AgGeSbO5 (C2/c)
functional: r²SCAN
C44: 20.0 GPa
C55: 88.1 GPa
C66: 48.4 GPa
C15: 36.2 GPa
C25: 18.4 GPa
C35: -17.6 GPa

C6H2O2F4 (P21/c)
functional: r2SCAN+rVV10
C46: 4.6 GPa

Bi2InSe4Cl (C2/m)
functional: r2SCAN+rVV10
C11: 67.0 GPa
C12: 32.9 GPa
C13: 25.0 GPa
C22: 95.1 GPa
C23: 29.7 GPa
C33: 73.9 GPa

SrCaPt2Zn2 (P-3m1)
functional: r²SCAN
C11: 133 GPa
C12: 83.1 GPa
C13: 48.1 GPa
C33: 63.1 GPa
C44: 30.9 GPa
C14: -0.1 GPa